r2SCAN+rVV10 gives the reaction Si-C + HBr → Si-Br + H-C of one molecule with one Si-C bond in a-SiOCN containing 11 at.% H (Si40O40N18C10H14 cell) (at one 1.88 Å bond picked as typical, with the attacked Si bonded to 2 O, 1 N and 1 C, and the leaving C to 2 H and 2 Si at angles of 106°, 106° and 129° to the bond, at the transition state) (remark: the glass is a bond-switching model) a Si–C distance for the scissile bond (attacked to departing atom) of 2.16 Å, a Si–Br_mol distance at the attacked Si of 3.12 Å, an interatomic distance between the reacting molecule's Br and the migrating H of 1.93 Å and a C···H distance (leaving atom to transferred atom) of 1.23 Å.